| Compound | System | Theory | Remark | Result |
|---|---|---|---|---|
| the reaction cyclo[CH(O)CHCHCHCH]* → (Cp)* + O* on Mo(321) | - | harmonic transition-state theory on rev-vdW-DF2 | this method missed its lab check on barriers | log10 of the rate constant of the forward reaction in s⁻¹ at 200 °C 10.8; log10 of the rate constant of the forward reaction in s⁻¹ at 300 °C 11.3; log10 of the rate constant of the forward reaction in s⁻¹ at 400 °C 11.6; log10 of the backward rate constant in site⁻¹ s⁻¹ at 300 °C and unit coverages -6.1 |
| conversion of surface-bound cyclo[CH(O)CHCH2CHCHCH] to cyclo[CCH(O)CHCHCHCH2] by O adatoms, with OH* as co-product, on Rh(211) | - | harmonic transition-state theory on RPBE//rev-vdW-DF2 | - | log10 of the forward rate constant in s⁻¹ at 200 °C, per site at unit coverages 1.2; log10 of the forward rate constant in s⁻¹ at 300 °C, per site at unit coverages 3.3; log10 of the forward rate constant in s⁻¹ at 400 °C, per site at unit coverages 4.8; log10 of the backward rate constant in site⁻¹ s⁻¹ at 300 °C and unit coverages 4.4 |
| reaction Ru(EtCp)(dmpd)* → Ru(dmpd)* + (EtCp)* on Ru(0001) | dmpd: 2,4-dimethylpentadienyl | harmonic transition-state theory on optB88-vdW//rev-vdW-DF2 | the same calculation in rev-vdW-DF2 missed its lab check on barriers; an adsorbed state has a lower form, perhaps behind a barrier; a lower path, on which other bonds change too, may exist; DFT didn't follow the whole path; the saddle is mainly another motion than the bond's breaking | log10 of the rate constant of the forward reaction in s⁻¹ at 200 °C 2.6; log10 of the rate constant of the forward reaction in s⁻¹ at 300 °C 4.3; log10 of the rate constant of the forward reaction in s⁻¹ at 400 °C 5.5 |
| SiH(CH3)3* fragmentation step giving SiH(CH3)2* + CH3* on an Ir(111) slab | - | harmonic transition-state theory on rev-vdW-DF2 | this method missed its lab check on barriers; it probably has a faster way to split | log10 of the rate constant of the forward reaction in s⁻¹ at 200 °C 1.0; log10 of the rate constant of the forward reaction in s⁻¹ at 300 °C 2.8; log10 of the rate constant of the forward reaction in s⁻¹ at 400 °C 4.0; log10 of the backward rate constant in site⁻¹ s⁻¹ at 300 °C and unit coverages -4.0; log10 of the reactive sticking coefficient at 300 °C -8.5 |
| SiFI3* → SiFI2* + I* on the Si-terminated (10-11) surface of hexagonal MoSi2 | - | harmonic transition-state theory on r2SCAN+rVV10//rev-vdW-DF2 | the same calculation in rev-vdW-DF2 missed its lab check on barriers | log10 of the rate constant of the forward reaction in s⁻¹ at 200 °C 5.8; log10 of the rate constant of the forward reaction in s⁻¹ at 300 °C 7.0; log10 of the rate constant of the forward reaction in s⁻¹ at 400 °C 7.8; log10 of the reactive sticking coefficient at 300 °C -4.7 |
| the reaction HF* + O* → OH* + F* on W(110) | - | harmonic transition-state theory on r2SCAN+rVV10//rev-vdW-DF2 | the same calculation in rev-vdW-DF2 missed its lab check on barriers | log10 of the forward rate constant in s⁻¹ at 200 °C, per site at unit coverages 11.9; log10 of the forward rate constant in s⁻¹ at 300 °C, per site at unit coverages 11.8; log10 of the forward rate constant in s⁻¹ at 400 °C, per site at unit coverages 11.7; log10 of the backward rate constant in site⁻¹ s⁻¹ at 300 °C and unit coverages 9.8 |
| reaction cyclo[CH(SiH)CHCHCHCH]* → cyclo[CH(Si)CHCHCHCH]* + H* on Ni/Si-terminated NiSi(010) (axes b < a < c) | - | harmonic transition-state theory on RPBE//rev-vdW-DF2 | - | log10 of the rate constant of the forward reaction in s⁻¹ at 200 °C 7.3; log10 of the rate constant of the forward reaction in s⁻¹ at 300 °C 8.4; log10 of the rate constant of the forward reaction in s⁻¹ at 400 °C 9.1 |
| surface reaction CH3CHC* → CH2CHC* + H* on the Al-terminated γ-TiAl(110) surface | - | harmonic transition-state theory on r2SCAN+rVV10//rev-vdW-DF2 | the same calculation in rev-vdW-DF2 missed its lab check on barriers; the slab's lower magnetic state isn't used | log10 of the rate constant of the forward reaction in s⁻¹ at 200 °C 1.1; log10 of the rate constant of the forward reaction in s⁻¹ at 300 °C 3.1; log10 of the rate constant of the forward reaction in s⁻¹ at 400 °C 4.6; log10 of the backward rate constant in site⁻¹ s⁻¹ at 300 °C and unit coverages 2.0 |
| dissociation of adsorbed Al(CH3O)(CH3) into adsorbed Al(CH3) and CH3O on the Al-terminated Al3Ta(110) surface | - | harmonic transition-state theory on r2SCAN+rVV10//rev-vdW-DF2 | the same calculation in rev-vdW-DF2 missed its lab check on barriers | log10 of the rate constant of the forward reaction in s⁻¹ at 200 °C 3.2; log10 of the rate constant of the forward reaction in s⁻¹ at 300 °C 4.8; log10 of the rate constant of the forward reaction in s⁻¹ at 400 °C 5.9; log10 of the backward rate constant in site⁻¹ s⁻¹ at 300 °C and unit coverages 10.6 |
| SiHCH3* → CH3* + SiH* over the Si-terminated (011) facet of PtSi (b < a < c) | - | harmonic transition-state theory on RPBE//rev-vdW-DF2 | a stray imaginary mode, so a lower structure may lie near | log10 of the rate constant of the forward reaction in s⁻¹ at 200 °C 0.4; log10 of the rate constant of the forward reaction in s⁻¹ at 300 °C 2.6; log10 of the rate constant of the forward reaction in s⁻¹ at 400 °C 4.1; log10 of the backward rate constant in site⁻¹ s⁻¹ at 300 °C and unit coverages -1.1 |
| Langmuir–Hinshelwood reaction between MoNI* and H* giving MoN* and HI* on Mo/N-terminated beta-Mo2N(001) | - | harmonic transition-state theory on rev-vdW-DF2 | this method missed its lab check on barriers; only an estimate, as no saddle converged | log10 of the forward rate constant in s⁻¹ at 200 °C, per site at unit coverages -14.4; log10 of the forward rate constant in s⁻¹ at 300 °C, per site at unit coverages -9.6; log10 of the forward rate constant in s⁻¹ at 400 °C, per site at unit coverages -6.3; log10 of the backward rate constant in site⁻¹ s⁻¹ at 300 °C and unit coverages 11.5 |
| the reaction Ir(CO)* → Ir* + CO* on Al/Ir-terminated IrAl(110) | - | harmonic transition-state theory on rev-vdW-DF2 | this method missed its lab check on barriers | log10 of the rate constant of the forward reaction in s⁻¹ at 200 °C 5.6; log10 of the rate constant of the forward reaction in s⁻¹ at 300 °C 6.8; log10 of the rate constant of the forward reaction in s⁻¹ at 400 °C 7.7; log10 of the backward rate constant in site⁻¹ s⁻¹ at 300 °C and unit coverages 8.3 |
| the reaction CHOH* → COH* + H* on Si-terminated C49-TiSi2(021) (axes a < c < b) | - | harmonic transition-state theory on optB88-vdW//rev-vdW-DF2 | the same calculation in rev-vdW-DF2 missed its lab check on barriers | log10 of the rate constant of the forward reaction in s⁻¹ at 200 °C 5.2; log10 of the rate constant of the forward reaction in s⁻¹ at 300 °C 6.7; log10 of the rate constant of the forward reaction in s⁻¹ at 400 °C 7.7; log10 of the backward rate constant in site⁻¹ s⁻¹ at 300 °C and unit coverages 5.0 |